GGA-PBEsol predicts that EuCd2As2 (space group No. 164) has a computed band gap Eg of 0.00 eV.